{"formula": "α-Al2O3", "sg": "R-3c", "case": "Os on Al's site, charge +3, spin 1, about C1 symmetry, nucleus: Al with 6 O at 1.79 to 2.10 Å, 2.92 Å from the atom with the most spin", "xc": "r2SCAN on HSE06 geometries", "remark": "the isotropic part lacks core polarization", "isotropic component of the aluminum-27 hyperfine interaction [MHz]": 8.71, "²⁷Al anisotropic hyperfine constant b (A∥ = a + 2b) [MHz]": 1.16}
{"formula": "wurtzite AlN", "sg": "P63mc", "case": "Hf on Al's site next to S on N's site, charge 0, spin 1, about C3v symmetry, nucleus: Al with 4 N at 1.89 to 1.93 Å, 4.39 Å from the atom with the most spin", "xc": "PBEsol on HSE06 geometries", "remark": "the isotropic part lacks core polarization", "isotropic component of the aluminum-27 hyperfine interaction [MHz]": -1.15, "²⁷Al anisotropic hyperfine constant b (A∥ = a + 2b) [MHz]": -0.14}